First-principles data

We ran r²SCAN+rVV10 on a surface Mg atom (bonded to 5 O, and to Cl of the adsorbate; 0.1 Å above the adsorbate-free surface's top heavy atom) beside intact adsorbed AlMe2Cl on bare MgO(100) (coverage 0.71 per nm²) and found that its shortest bond length Mg-O is 2.03 Å, its longest bond length Mg-O is 2.24 Å and its bond length Mg-Cl (to the adsorbate) is 2.57 Å.